Computed values

crystal; system; theory; remark; distance from the attacked Sc to the leaving O [Å]; distance from the attacked Sc to the molecule's O [Å]; distance from the molecule's O to the transferred H [Å]; distance from the leaving O to the transferred H [Å]
amorphous Sc2O3; reaction Sc-O + H2O → Sc-OH + H-O of one molecule with one Sc-O bond, at one 2.31 Å bond picked as typical, with the attacked Sc bonded to 7 O, and the leaving O to 4 Sc at angles of 90°, 100° and 132° to the bond, at the transition state; r2SCAN+rVV10; "a learned potential made the glass; other bonds change too; a higher saddle may lie on the way"; 2.58; 2.71; 1.00; 1.64